Relaxed structures from a DFT study of these cases:
- an O dangling bond (backed by two Hf) with Cl in place of the O near the interface of amorphous HfO2 on monolayer WS2
- an O dangling bond (backed by two Hf) near the interface of amorphous HfO2 on monolayer WS2

They can include metastable forms and reference structures, such as a clean host or a free molecule. Learned potentials proposed many of the starting structures, and made any amorphous part.

A periodic cell (ClH7Hf46O95S32W16), relaxed in r2SCAN+rVV10:
197
Lattice="12.6808 0 0 0 10.9819 0 0 0 19.6542" pbc="T T T"
S 9.126 4.105 1.449
S 1.2 6.889 1.437
S 7.513 6.894 1.425
S 10.706 6.875 1.4
S 12.305 9.651 1.431
S 1.198 1.39 1.48
S 4.35 1.393 1.478
S 7.525 1.388 1.459
S 10.714 1.398 1.494
S 2.766 4.124 1.484
S 5.933 4.127 1.452
S 12.298 4.118 1.454
S 4.341 6.9 1.468
S 2.786 9.648 1.464
S 5.933 9.646 1.488
S 9.115 9.666 1.465
W 5.942 0.484 3.043
W 9.111 0.491 3.036
W 12.297 0.472 3.037
W 4.36 3.222 3.038
W 7.526 3.223 3.012
W 10.711 3.233 3.039
W 2.775 5.967 3.02
W 5.941 5.971 3.003
W 9.104 5.963 2.962
W 12.289 5.968 2.987
W 1.194 8.715 3.006
W 4.357 8.72 3.038
W 7.523 8.712 3.01
W 10.717 8.706 2.974
W 2.773 0.481 3.052
W 1.189 3.217 3.051
S 10.666 6.863 4.498
S 9.13 9.597 4.54
S 1.179 1.384 4.613
S 4.362 1.397 4.614
S 7.525 1.407 4.601
S 10.695 1.394 4.608
S 2.784 4.148 4.607
S 5.953 4.153 4.579
S 9.106 4.162 4.571
S 12.288 4.171 4.593
S 1.192 6.879 4.562
S 4.367 6.878 4.585
S 7.537 6.878 4.553
S 2.765 9.618 4.601
S 5.955 9.624 4.604
S 12.286 9.607 4.553
H 9.089 10.052 6.708
Cl 11.894 7.579 7.05
O 2.489 2.027 7.242
H 9 3.449 7.193
O 12.065 2.603 7.346
O 11.961 10.756 7.288
H 6.316 5.431 7.442
O 9.205 10.743 7.371
Hf 10.712 1.232 7.55
O 6.73 6.301 7.579
O 1.616 4.755 7.665
O 3.637 6.623 7.672
O 5.354 3.877 7.813
O 4.34 9.8 7.849
O 8.929 2.821 7.933
O 1.952 9.825 8.02
O 5.216 1.097 8.274
Hf 3.621 4.725 8.308
Hf 3.167 0.556 8.358
Hf 1.048 2.836 8.356
O 11.064 4.936 8.454
O 7.603 8.957 8.514
Hf 0.027 9.45 8.507
Hf 6.634 2.603 8.678
Hf 0.142 5.784 8.662
Hf 3.264 8.237 8.661
Hf 6.022 10.195 8.868
O 1.256 7.566 9.07
O 7.538 0.672 9.266
O 1.024 1.107 9.343
Hf 7.235 7.019 9.295
Hf 9.137 10.05 9.433
O 10.488 0.741 9.454
O 9.151 6.426 9.478
O 10.765 8.877 9.504
O 3.016 3.174 9.607
O 7.492 4.427 9.597
O 5.322 8.084 9.597
Hf 9.629 4.392 9.699
O 0.65 4.249 9.966
O 3.725 5.547 10.189
O 3.199 0.215 10.361
O 5.987 2.54 10.544
O 12.224 6.53 10.515
O 0.487 9.738 10.461
O 11.17 3.191 10.654
O 3.07 8.294 10.778
O 5.826 10.571 10.799
O 8.471 8.536 10.888
O 8.602 2.662 11.021
Hf 10.241 7.357 10.992
O 6.516 6.23 11.136
Hf 1.218 0.558 11.25
Hf 0.899 7.94 11.224
Hf 4.639 6.984 11.322
O 8.912 10.928 11.342
Hf 7.141 1.069 11.447
Hf 10.352 1.559 11.354
O 10.287 5.34 11.449
Hf 2.964 4 11.471
Hf 6.86 4.166 11.592
Hf 12.229 4.675 11.706
Hf 4.077 10.206 11.891
O 1.548 5.445 12.008
O 1.821 2.33 12.145
O 11.675 8.268 12.179
O 12.084 0.774 12.251
O 4.906 4.243 12.312
O 5.257 8.61 12.517
O 2.129 10.268 12.543
Hf 8.301 9.305 12.797
O 9.322 7.403 13.03
O 4.588 0.659 13.065
O 6.904 2.444 13.061
O 8.228 4.689 13.058
O 1.557 7.903 13.072
O 3.794 6.557 13.163
O 7.17 10.883 13.206
O 9.842 1.703 13.331
O 12.341 3.585 13.434
O 9.995 9.842 13.56
O 2.821 4.045 13.724
O 12.235 6.156 13.684
Hf 1.836 6.088 14.029
Hf 11.101 7.949 14.11
Hf 11.22 0.373 14.183
Hf 1.373 2.614 14.199
O 6.063 5.962 14.217
Hf 8.58 3.033 14.312
Hf 8.096 6.296 14.42
Hf 5.062 7.753 14.367
O 7.225 8.327 14.418
Hf 1.652 9.47 14.425
Hf 5.944 0.908 14.478
Hf 4.682 4.479 14.476
O 12.293 9.599 14.601
O 1.76 0.563 14.715
O 3.605 9.115 14.875
O 4.827 2.515 15.166
Hf 11.608 4.792 15.214
O 10.036 6.175 15.166
O 12.486 1.773 15.4
O 0.99 4.583 15.373
O 1.417 7.551 15.416
O 10.226 3.282 15.502
O 7.851 4.54 15.537
O 3.494 5.861 15.502
O 7.566 1.806 15.565
O 5.756 10.318 15.694
O 10.222 0.554 15.853
O 9.952 8.723 15.91
O 2.309 2.614 16.158
O 12.026 6.582 16.426
O 5.296 7.814 16.392
O 7.894 6.94 16.497
O 5.329 4.516 16.628
Hf 7.135 8.905 16.609
O 1.685 9.69 16.684
Hf 1.322 0.738 16.765
Hf 3.949 9.532 16.881
Hf 11.26 2.112 17.082
Hf 4.279 2.481 17.133
Hf 10.205 7.121 17.139
O 11.868 4.115 17.203
O 8.121 10.542 17.197
O 3.386 0.549 17.338
Hf 1.272 4.008 17.341
Hf 0.869 7.753 17.282
Hf 7.238 5.085 17.353
Hf 10.295 10.195 17.392
O 12.106 0.144 17.461
Hf 7.783 1.571 17.536
Hf 3.851 6.016 17.478
O 3.116 7.938 17.835
O 1.671 5.95 17.882
O 5.839 1.578 17.952
O 11.635 8.478 17.965
O 0.587 2.238 18.058
O 3.3 4.027 18.085
O 9.777 1.301 18.229
O 7.852 3.453 18.176
O 9.208 5.662 18.246
O 5.71 9.449 18.163
O 8.977 8.511 18.27
O 5.717 6.124 18.533
H 5.904 10.317 18.549
H 9.584 4.874 18.655
H 5.889 6.939 19.02
H 8.839 8.35 19.209

A periodic cell (ClH7Hf46O95S32W16, charge +3, net moment 1 μB), relaxed in r2SCAN+rVV10:
197
Lattice="12.6808 0 0 0 10.9819 0 0 0 19.6542" pbc="T T T"
S 1.168 6.91 1.449
S 7.477 6.917 1.439
S 10.667 6.9 1.41
S 12.267 9.669 1.435
S 1.166 1.413 1.482
S 4.32 1.418 1.484
S 7.49 1.418 1.471
S 10.672 1.423 1.498
S 9.081 4.136 1.46
S 12.262 4.144 1.46
S 2.737 4.151 1.491
S 5.899 4.157 1.461
S 4.313 6.92 1.479
S 2.751 9.667 1.475
S 5.897 9.669 1.497
S 9.076 9.691 1.47
W 5.907 0.508 3.046
W 9.074 0.516 3.037
W 12.258 0.498 3.03
W 1.153 3.238 3.047
W 4.324 3.247 3.041
W 7.487 3.252 3.018
W 10.671 3.256 3.034
W 2.744 5.99 3.027
W 5.907 5.996 3.013
W 9.065 5.99 2.971
W 12.248 5.994 2.99
W 1.154 8.736 3.011
W 4.32 8.742 3.044
W 7.486 8.74 3.013
W 10.68 8.733 2.976
W 2.74 0.506 3.052
S 10.636 6.894 4.494
S 9.092 9.629 4.538
S 12.245 9.637 4.545
S 1.145 1.408 4.601
S 4.327 1.422 4.608
S 7.492 1.431 4.599
S 10.664 1.422 4.603
S 2.745 4.164 4.599
S 5.917 4.177 4.582
S 9.073 4.184 4.571
S 12.25 4.187 4.583
S 1.152 6.901 4.555
S 4.333 6.902 4.586
S 7.501 6.907 4.556
S 2.732 9.644 4.595
S 5.92 9.65 4.601
H 9.164 10.066 6.722
Cl 11.868 7.61 7.04
O 2.467 1.989 7.219
H 8.985 3.482 7.265
O 12.006 10.867 7.256
O 9.235 10.77 7.375
O 11.954 2.801 7.521
H 6.352 5.406 7.461
Hf 10.702 1.278 7.619
O 1.645 4.76 7.65
O 6.791 6.268 7.574
O 3.667 6.599 7.659
O 5.369 3.856 7.819
O 4.36 9.78 7.821
O 8.907 2.812 7.965
O 1.962 9.8 7.987
Hf 3.185 0.525 8.337
O 5.228 1.074 8.259
Hf 3.655 4.717 8.334
O 10.961 4.937 8.34
Hf 1.078 2.828 8.399
O 7.638 8.929 8.499
Hf 0.03 9.527 8.499
Hf 0.206 5.814 8.623
Hf 3.29 8.222 8.636
Hf 6.629 2.564 8.698
Hf 6.046 10.158 8.854
O 1.271 7.534 9.028
O 7.552 0.648 9.265
O 0.98 1.07 9.326
Hf 7.28 6.984 9.302
O 9.245 6.36 9.416
Hf 9.151 10.025 9.438
O 10.521 0.708 9.479
O 10.794 8.874 9.481
O 2.946 3.173 9.604
O 7.489 4.434 9.64
O 5.36 8.057 9.564
Hf 9.563 4.314 9.803
O 0.555 4.27 9.884
O 3.798 5.489 10.212
O 3.2 0.206 10.337
O 0.51 9.72 10.446
O 12.224 6.513 10.473
O 5.989 2.517 10.558
O 11.161 3.162 10.653
O 3.083 8.268 10.734
O 5.838 10.54 10.78
O 8.501 8.485 10.866
O 8.619 2.65 11.013
Hf 10.277 7.339 10.995
O 6.541 6.227 11.154
Hf 0.907 7.922 11.204
Hf 1.229 0.543 11.251
Hf 4.663 6.996 11.311
O 8.922 10.898 11.344
Hf 10.373 1.519 11.393
Hf 7.139 1.033 11.46
Hf 3.022 3.964 11.52
O 10.29 5.319 11.461
Hf 6.849 4.146 11.64
Hf 12.239 4.656 11.714
Hf 4.095 10.214 11.888
O 1.569 5.378 11.973
O 1.835 2.313 12.136
O 11.693 8.244 12.17
O 12.101 0.74 12.267
O 4.933 4.187 12.364
O 5.251 8.605 12.516
O 2.148 10.252 12.53
Hf 8.322 9.27 12.798
O 4.63 0.679 13.03
O 9.343 7.376 13.03
O 1.569 7.875 13.042
O 6.937 2.41 13.069
O 8.241 4.66 13.071
O 3.808 6.528 13.139
O 7.181 10.844 13.208
O 9.851 1.672 13.348
O 12.344 3.546 13.423
O 12.242 6.111 13.632
O 10.011 9.81 13.574
O 2.84 4.014 13.734
Hf 1.859 6.064 14.011
Hf 11.123 7.912 14.124
Hf 11.232 0.338 14.211
Hf 1.383 2.586 14.205
O 6.071 5.932 14.23
Hf 8.594 3.01 14.336
Hf 8.102 6.275 14.425
Hf 5.068 7.726 14.363
O 7.233 8.302 14.412
Hf 1.675 9.447 14.411
Hf 5.964 0.89 14.483
Hf 4.7 4.446 14.516
O 12.311 9.564 14.612
O 1.768 0.542 14.715
O 3.632 9.117 14.866
O 4.845 2.483 15.199
Hf 11.621 4.769 15.191
O 10.036 6.139 15.163
O 12.497 1.753 15.417
O 0.999 4.565 15.359
O 1.474 7.528 15.391
O 10.242 3.259 15.514
O 3.511 5.842 15.5
O 7.576 1.78 15.581
O 7.852 4.516 15.557
O 5.78 10.315 15.718
O 10.23 0.536 15.881
O 9.95 8.709 15.93
O 2.319 2.593 16.167
O 12.034 6.635 16.317
O 5.311 7.802 16.388
O 7.905 6.924 16.508
Hf 7.154 8.898 16.6
O 5.332 4.497 16.662
O 1.702 9.668 16.672
Hf 1.33 0.716 16.77
Hf 3.964 9.512 16.879
Hf 11.272 2.106 17.092
Hf 10.216 7.093 17.128
Hf 4.284 2.449 17.161
O 11.874 4.132 17.199
Hf 0.884 7.742 17.249
Hf 1.278 3.996 17.332
O 8.137 10.523 17.252
O 3.391 0.527 17.365
Hf 7.238 5.076 17.365
Hf 10.309 10.17 17.412
O 12.119 0.122 17.484
Hf 3.855 5.997 17.479
Hf 7.793 1.558 17.55
O 3.135 7.921 17.847
O 1.664 5.941 17.876
O 5.852 1.559 17.996
O 11.661 8.428 17.984
O 0.583 2.234 18.068
O 3.298 4.009 18.11
O 7.849 3.445 18.212
O 5.731 9.416 18.18
O 9.792 1.3 18.263
O 9.222 5.651 18.275
O 9.013 8.478 18.299
H 5.934 10.3 18.527
H 9.608 4.824 18.587
O 5.716 6.155 18.558
H 5.873 7.061 18.861
H 8.869 8.216 19.212

A periodic cell (ClH7Hf46O95S32W16, charge +4), relaxed in r2SCAN+rVV10:
197
Lattice="12.6808 0 0 0 10.9819 0 0 0 19.6542" pbc="T T T"
S 7.464 6.875 1.446
S 10.652 6.859 1.417
S 12.253 9.627 1.444
S 1.151 1.372 1.492
S 4.302 1.373 1.494
S 7.474 1.375 1.476
S 10.657 1.378 1.506
S 2.719 4.107 1.5
S 5.882 4.115 1.468
S 9.066 4.093 1.465
S 12.249 4.101 1.467
S 1.154 6.868 1.456
S 4.297 6.875 1.487
S 2.736 9.624 1.487
S 5.88 9.625 1.506
S 9.061 9.645 1.481
W 9.056 0.47 3.043
W 12.247 0.458 3.042
W 7.471 3.209 3.023
W 10.659 3.215 3.04
W 2.726 5.944 3.036
W 9.049 5.943 2.977
W 5.896 5.956 3.021
W 12.234 5.952 2.998
W 1.137 8.693 3.022
W 7.469 8.697 3.023
W 10.668 8.688 2.986
W 2.72 0.459 3.065
W 5.894 0.467 3.053
W 1.136 3.195 3.06
W 4.311 3.201 3.05
W 4.307 8.695 3.054
S 10.622 6.851 4.501
S 9.075 9.587 4.547
S 1.13 1.366 4.616
S 4.312 1.377 4.617
S 7.479 1.389 4.606
S 10.645 1.378 4.603
S 2.73 4.122 4.609
S 5.903 4.134 4.589
S 9.058 4.141 4.576
S 12.232 4.144 4.592
S 1.136 6.857 4.564
S 4.318 6.857 4.595
S 7.489 6.863 4.566
S 2.717 9.599 4.607
S 5.905 9.608 4.611
S 12.229 9.595 4.553
H 9.153 10.028 6.746
Cl 11.866 7.6 7.009
O 2.5 2.029 7.195
H 9.031 3.467 7.228
O 11.954 10.778 7.228
O 12.039 2.634 7.304
O 9.207 10.761 7.369
H 6.327 5.416 7.478
Hf 10.701 1.242 7.591
O 1.623 4.779 7.646
O 6.768 6.282 7.571
O 3.642 6.633 7.662
O 5.356 3.885 7.825
O 4.353 9.816 7.826
O 8.952 2.814 7.944
O 1.959 9.846 7.979
Hf 3.179 0.563 8.341
O 5.228 1.107 8.264
Hf 1.046 2.839 8.303
Hf 3.633 4.744 8.326
O 11.067 4.955 8.446
O 7.625 8.957 8.508
Hf 0.033 9.501 8.489
Hf 0.167 5.83 8.64
Hf 3.27 8.263 8.634
Hf 6.64 2.596 8.69
Hf 6.038 10.197 8.859
O 1.238 7.608 9.027
O 7.557 0.673 9.271
O 1.011 1.114 9.301
Hf 7.258 7.028 9.294
Hf 9.153 10.04 9.445
O 10.535 0.711 9.476
O 9.187 6.405 9.455
O 10.788 8.86 9.48
O 2.942 3.196 9.599
O 7.514 4.42 9.608
O 5.341 8.092 9.569
Hf 9.622 4.37 9.737
O 0.58 4.237 9.894
O 3.782 5.512 10.209
O 3.2 0.234 10.346
O 0.484 9.77 10.441
O 12.262 6.527 10.517
O 5.999 2.54 10.553
O 11.185 3.179 10.652
O 3.071 8.296 10.736
O 5.828 10.575 10.786
O 8.498 8.518 10.88
O 8.629 2.666 11.03
Hf 10.271 7.352 10.994
O 6.529 6.233 11.129
Hf 1.233 0.58 11.224
Hf 0.907 7.98 11.204
Hf 4.656 7.016 11.299
O 8.93 10.919 11.348
Hf 10.37 1.547 11.378
O 10.306 5.337 11.449
Hf 7.15 1.056 11.451
Hf 3.041 3.974 11.516
Hf 6.878 4.166 11.611
Hf 12.249 4.668 11.713
Hf 4.091 10.231 11.892
O 1.58 5.369 11.98
O 1.84 2.334 12.143
O 11.69 8.276 12.178
O 12.108 0.769 12.268
O 4.952 4.2 12.359
O 5.248 8.619 12.515
O 2.128 10.268 12.524
Hf 8.324 9.292 12.801
O 9.347 7.393 13.033
O 1.584 7.884 13.042
O 4.6 0.678 13.067
O 6.939 2.424 13.073
O 8.251 4.678 13.068
O 3.818 6.535 13.135
O 7.173 10.859 13.199
O 9.866 1.682 13.355
O 12.348 3.575 13.439
O 10.014 9.831 13.586
O 2.855 4.029 13.74
O 12.259 6.14 13.654
Hf 1.873 6.075 14.009
Hf 11.125 7.93 14.118
Hf 11.261 0.345 14.178
Hf 1.389 2.618 14.192
O 6.087 5.946 14.236
Hf 8.597 3.016 14.315
Hf 8.114 6.286 14.42
Hf 5.073 7.734 14.357
O 7.239 8.315 14.413
Hf 1.681 9.45 14.405
Hf 5.968 0.901 14.479
Hf 4.717 4.458 14.501
O 12.32 9.572 14.615
O 1.75 0.56 14.706
O 3.637 9.13 14.87
O 4.861 2.502 15.2
Hf 11.636 4.792 15.198
O 10.05 6.158 15.167
O 12.502 1.765 15.401
O 1.014 4.582 15.369
O 1.474 7.539 15.397
O 10.256 3.269 15.516
O 3.529 5.863 15.495
O 7.599 1.784 15.582
O 7.878 4.52 15.559
O 5.795 10.329 15.726
O 10.272 0.541 15.89
O 9.935 8.723 15.936
O 2.327 2.603 16.168
O 12.039 6.633 16.361
O 5.323 7.816 16.386
O 7.914 6.928 16.506
Hf 7.165 8.903 16.592
O 5.344 4.508 16.663
O 1.708 9.686 16.674
Hf 1.367 0.732 16.763
Hf 3.984 9.523 16.88
Hf 11.277 2.124 17.092
Hf 10.21 7.097 17.132
Hf 4.3 2.475 17.157
O 11.889 4.134 17.206
Hf 1.29 4.008 17.338
Hf 0.895 7.755 17.254
O 8.154 10.537 17.254
O 12.117 0.14 17.447
O 3.409 0.542 17.354
Hf 7.242 5.089 17.363
Hf 10.29 10.159 17.415
Hf 3.867 6.013 17.475
Hf 7.795 1.573 17.552
O 3.141 7.936 17.843
O 1.677 5.952 17.873
O 5.859 1.576 18.003
O 11.65 8.466 17.977
O 0.592 2.222 18.064
O 3.307 4.024 18.109
O 7.843 3.456 18.221
O 5.749 9.418 18.183
O 9.8 1.331 18.26
O 9.228 5.654 18.278
O 9.001 8.479 18.299
H 5.955 10.295 18.543
H 9.614 4.831 18.601
O 5.726 6.173 18.557
H 5.882 7.081 18.852
H 8.843 8.23 19.213

A periodic cell (ClH7Hf46O95S32W16, charge +1, net moment 1 μB), relaxed in r2SCAN+rVV10:
197
Lattice="12.6808 0 0 0 10.9819 0 0 0 19.6542" pbc="T T T"
S 10.716 6.85 1.407
S 7.522 6.868 1.436
S 12.318 9.62 1.439
S 1.213 1.363 1.488
S 4.363 1.367 1.49
S 7.534 1.364 1.467
S 10.723 1.37 1.496
S 2.781 4.099 1.498
S 5.942 4.106 1.461
S 9.133 4.082 1.454
S 12.312 4.092 1.462
S 1.215 6.86 1.452
S 4.355 6.872 1.484
S 2.799 9.619 1.48
S 5.944 9.618 1.5
S 9.126 9.638 1.474
W 12.306 0.446 3.038
W 9.12 0.465 3.038
W 4.372 3.196 3.048
W 7.536 3.2 3.016
W 10.72 3.205 3.037
W 2.789 5.939 3.035
W 5.954 5.945 3.015
W 9.113 5.938 2.967
W 12.297 5.941 2.994
W 1.203 8.686 3.018
W 7.535 8.688 3.018
W 10.729 8.68 2.98
W 2.785 0.454 3.062
W 5.954 0.457 3.051
W 1.2 3.187 3.057
W 4.369 8.692 3.052
S 10.678 6.838 4.498
S 9.142 9.576 4.544
S 1.189 1.356 4.615
S 4.375 1.371 4.619
S 7.54 1.382 4.603
S 10.706 1.369 4.604
S 2.793 4.116 4.612
S 5.967 4.126 4.586
S 9.119 4.135 4.571
S 12.295 4.139 4.592
S 1.198 6.85 4.567
S 4.382 6.85 4.596
S 7.551 6.853 4.56
S 2.778 9.592 4.608
S 5.969 9.599 4.611
S 12.293 9.585 4.554
H 9.13 10.035 6.731
Cl 11.899 7.58 7.024
O 2.478 2.016 7.22
H 9.015 3.451 7.206
O 12.065 2.596 7.319
O 11.944 10.745 7.265
O 9.195 10.754 7.369
H 6.316 5.429 7.453
Hf 10.711 1.23 7.576
O 6.735 6.301 7.566
O 1.612 4.755 7.652
O 3.626 6.628 7.661
O 5.35 3.88 7.806
O 4.335 9.803 7.843
O 8.935 2.809 7.931
O 1.947 9.831 8.008
O 5.214 1.099 8.267
Hf 1.043 2.836 8.347
Hf 3.617 4.728 8.31
Hf 3.164 0.559 8.357
O 11.057 4.936 8.447
O 7.601 8.957 8.513
Hf 0.022 9.456 8.505
Hf 6.629 2.602 8.682
Hf 0.136 5.782 8.663
Hf 3.256 8.241 8.656
Hf 6.018 10.195 8.869
O 1.24 7.576 9.058
O 7.537 0.672 9.267
O 1.011 1.107 9.333
Hf 7.231 7.018 9.291
Hf 9.133 10.046 9.442
O 10.503 0.725 9.469
O 9.146 6.424 9.48
O 10.761 8.868 9.492
O 3.007 3.169 9.593
O 7.49 4.423 9.592
O 5.316 8.084 9.59
Hf 9.627 4.392 9.703
O 0.641 4.247 9.953
O 3.723 5.542 10.187
O 3.189 0.216 10.358
O 5.981 2.54 10.544
O 12.223 6.528 10.517
O 0.477 9.742 10.456
O 11.167 3.187 10.651
O 3.061 8.291 10.769
O 5.818 10.574 10.797
O 8.47 8.536 10.889
O 8.599 2.662 11.025
Hf 10.239 7.353 10.993
O 6.509 6.228 11.13
Hf 1.209 0.56 11.246
Hf 0.892 7.946 11.221
Hf 4.633 6.987 11.319
O 8.91 10.928 11.345
Hf 7.136 1.068 11.45
Hf 10.349 1.56 11.367
O 10.285 5.337 11.449
Hf 2.966 3.991 11.471
Hf 6.858 4.167 11.593
Hf 12.229 4.669 11.707
Hf 4.071 10.21 11.892
O 1.549 5.43 12.004
O 1.815 2.33 12.141
O 11.669 8.272 12.179
O 12.081 0.773 12.261
O 4.905 4.239 12.314
O 5.247 8.61 12.515
O 2.12 10.267 12.538
Hf 8.3 9.305 12.799
O 9.319 7.402 13.031
O 4.58 0.663 13.066
O 6.901 2.443 13.064
O 8.222 4.689 13.062
O 1.552 7.9 13.067
O 3.792 6.554 13.162
O 7.163 10.88 13.206
O 9.838 1.702 13.34
O 12.335 3.58 13.436
O 9.992 9.842 13.57
O 2.821 4.038 13.724
O 12.231 6.152 13.677
Hf 1.835 6.084 14.024
Hf 11.101 7.946 14.11
Hf 11.217 0.371 14.191
Hf 1.37 2.611 14.2
O 6.059 5.961 14.223
Hf 8.576 3.034 14.315
Hf 8.091 6.297 14.422
Hf 5.058 7.753 14.365
O 7.22 8.329 14.419
Hf 1.651 9.469 14.422
Hf 5.94 0.91 14.476
Hf 4.68 4.475 14.476
O 12.291 9.595 14.61
O 1.757 0.562 14.718
O 3.605 9.12 14.874
O 4.828 2.516 15.176
Hf 11.606 4.791 15.209
O 10.03 6.174 15.167
O 12.485 1.773 15.411
O 0.987 4.582 15.37
O 1.427 7.548 15.413
O 10.223 3.282 15.509
O 7.848 4.54 15.546
O 3.491 5.854 15.503
O 7.562 1.806 15.568
O 5.757 10.326 15.705
O 10.219 0.557 15.867
O 9.942 8.728 15.921
O 2.309 2.613 16.163
O 12.023 6.596 16.406
O 5.294 7.818 16.394
O 7.889 6.943 16.503
O 5.325 4.517 16.644
Hf 7.135 8.913 16.603
O 1.684 9.689 16.686
Hf 1.319 0.738 16.769
Hf 3.947 9.532 16.881
Hf 11.258 2.116 17.087
Hf 4.276 2.479 17.14
Hf 10.201 7.119 17.135
O 11.865 4.123 17.207
O 8.119 10.545 17.223
Hf 1.269 4.009 17.338
Hf 0.867 7.753 17.273
O 3.383 0.549 17.35
Hf 7.229 5.09 17.355
Hf 10.293 10.194 17.399
O 12.104 0.145 17.477
Hf 7.782 1.578 17.536
Hf 3.847 6.014 17.476
O 3.118 7.938 17.845
O 1.665 5.951 17.887
O 5.84 1.58 17.97
O 11.635 8.47 17.976
O 0.586 2.243 18.069
O 3.295 4.026 18.1
O 9.774 1.315 18.246
O 7.841 3.461 18.195
O 5.71 9.45 18.173
O 9.207 5.667 18.262
O 8.979 8.505 18.283
O 5.711 6.152 18.548
H 5.908 10.332 18.527
H 9.589 4.854 18.613
H 5.875 7.029 18.919
H 8.836 8.296 19.21

A periodic cell (ClH7Hf46O95S32W16), relaxed in HSE06+D3(BJ):
197
Lattice="12.6808 0 0 0 10.9819 0 0 0 19.6542" pbc="T T T"
S 10.651 6.819 1.434
S 1.141 1.327 1.488
S 4.301 1.328 1.487
S 7.477 1.325 1.483
S 10.656 1.336 1.514
S 2.713 4.06 1.487
S 5.884 4.067 1.468
S 9.072 4.051 1.471
S 12.24 4.06 1.47
S 1.142 6.827 1.451
S 4.292 6.836 1.479
S 7.465 6.837 1.456
S 2.73 9.583 1.475
S 5.884 9.578 1.502
S 9.057 9.597 1.504
S 12.242 9.588 1.455
W 2.719 0.419 3.045
W 5.888 0.419 3.043
W 12.244 0.413 3.04
W 1.136 3.156 3.042
W 4.306 3.16 3.031
W 7.473 3.163 3.019
W 10.657 3.174 3.042
W 2.721 5.903 3.013
W 5.888 5.907 3.009
W 9.052 5.904 2.98
W 12.235 5.907 2.995
W 7.466 8.649 3.028
W 10.663 8.645 2.996
W 1.139 8.654 3.007
W 4.302 8.657 3.037
W 9.057 0.429 3.05
S 1.143 6.816 4.548
S 10.62 6.8 4.51
S 9.073 9.538 4.549
S 12.239 9.553 4.548
S 1.133 1.326 4.595
S 4.305 1.336 4.593
S 7.467 1.346 4.593
S 10.649 1.338 4.598
S 2.728 4.085 4.582
S 5.893 4.087 4.567
S 9.054 4.099 4.567
S 12.24 4.107 4.578
S 4.306 6.814 4.569
S 7.479 6.812 4.555
S 2.711 9.558 4.583
S 5.891 9.563 4.595
H 9.104 10.066 6.7
Cl 11.916 7.584 7.017
O 2.498 2.038 7.242
H 8.996 3.449 7.176
O 11.965 10.761 7.282
O 12.068 2.608 7.355
O 9.215 10.747 7.368
Hf 10.723 1.236 7.545
H 6.331 5.447 7.472
O 6.758 6.308 7.593
O 1.629 4.77 7.672
O 3.639 6.635 7.7
O 5.365 3.901 7.835
O 8.932 2.828 7.915
O 4.345 9.821 7.858
O 1.957 9.843 8.009
O 5.225 1.113 8.278
Hf 3.631 4.739 8.333
Hf 3.166 0.57 8.357
Hf 1.06 2.855 8.351
O 11.062 4.973 8.448
O 7.606 8.982 8.527
Hf 0.032 9.453 8.493
Hf 6.641 2.62 8.685
Hf 0.146 5.8 8.659
Hf 3.264 8.261 8.655
Hf 6.026 10.222 8.872
O 1.249 7.594 9.06
O 7.545 0.683 9.271
O 1.062 1.132 9.345
Hf 7.245 7.049 9.299
O 10.494 0.749 9.448
Hf 9.152 10.061 9.431
O 9.149 6.436 9.494
O 10.777 8.879 9.49
O 3.011 3.202 9.62
O 7.519 4.413 9.608
O 5.331 8.102 9.597
Hf 9.647 4.41 9.698
O 0.622 4.261 9.942
O 3.753 5.539 10.219
O 3.214 0.219 10.362
O 0.493 9.762 10.445
O 12.254 6.544 10.521
O 6.008 2.55 10.553
O 11.167 3.206 10.66
O 3.075 8.296 10.759
O 5.839 10.582 10.802
O 8.5 8.55 10.893
O 8.616 2.662 11.038
Hf 10.263 7.366 10.986
O 6.517 6.233 11.12
Hf 1.241 0.57 11.246
Hf 0.91 7.974 11.218
Hf 4.65 7.008 11.313
O 8.929 10.937 11.339
Hf 7.159 1.078 11.449
Hf 10.365 1.568 11.353
O 10.312 5.358 11.441
Hf 3.012 3.996 11.501
Hf 6.885 4.171 11.601
Hf 12.251 4.683 11.701
Hf 4.098 10.231 11.898
O 1.571 5.411 12.015
O 12.103 0.792 12.24
O 1.855 2.33 12.155
O 11.692 8.28 12.17
O 4.944 4.226 12.34
O 5.247 8.618 12.521
O 2.145 10.267 12.532
Hf 8.332 9.318 12.799
O 9.344 7.42 13.032
O 4.617 0.678 13.065
O 6.938 2.445 13.068
O 8.246 4.701 13.068
O 1.584 7.9 13.058
O 3.824 6.547 13.158
O 7.188 10.886 13.2
O 9.87 1.715 13.329
O 12.371 3.6 13.432
O 10.022 9.855 13.559
O 2.853 4.047 13.736
O 12.26 6.17 13.693
Hf 1.857 6.091 14.022
Hf 11.123 7.967 14.1
Hf 11.25 0.387 14.171
Hf 1.395 2.623 14.199
O 6.091 5.976 14.227
Hf 8.611 3.046 14.313
Hf 8.124 6.312 14.431
Hf 5.078 7.754 14.364
O 7.244 8.335 14.414
Hf 1.675 9.471 14.418
Hf 5.975 0.926 14.473
Hf 4.709 4.495 14.485
O 12.321 9.614 14.571
O 1.776 0.562 14.712
O 3.625 9.117 14.872
O 4.859 2.526 15.176
Hf 11.639 4.807 15.218
O 10.071 6.202 15.17
O 12.514 1.78 15.393
O 1.018 4.584 15.37
O 1.414 7.558 15.404
O 10.259 3.299 15.491
O 7.886 4.56 15.543
O 3.52 5.882 15.498
O 7.596 1.82 15.563
O 5.777 10.332 15.685
O 10.258 0.564 15.844
O 10.026 8.727 15.905
O 2.333 2.611 16.154
O 5.311 7.835 16.391
O 12.057 6.549 16.472
O 7.917 6.968 16.506
O 5.353 4.537 16.625
Hf 7.132 8.929 16.604
O 1.713 9.691 16.675
Hf 1.351 0.74 16.757
Hf 3.962 9.531 16.877
Hf 11.293 2.11 17.073
Hf 4.303 2.474 17.135
Hf 10.248 7.136 17.148
O 11.902 4.097 17.198
O 8.15 10.544 17.183
O 3.407 0.553 17.337
Hf 1.299 4.003 17.337
Hf 0.901 7.745 17.279
Hf 7.268 5.098 17.355
Hf 10.331 10.204 17.375
O 12.135 0.153 17.455
Hf 7.813 1.577 17.532
Hf 3.872 6.013 17.479
O 3.132 7.937 17.831
O 5.868 1.581 17.949
O 1.712 5.942 17.882
O 11.69 8.481 17.96
O 0.622 2.233 18.05
O 3.326 4.021 18.075
O 9.802 1.305 18.214
O 7.871 3.458 18.164
O 9.233 5.671 18.244
O 5.72 9.493 18.156
O 9.057 8.539 18.281
O 5.734 6.109 18.54
H 5.897 10.377 18.502
H 9.604 4.887 18.653
H 5.91 6.868 19.099
H 8.948 8.45 19.229
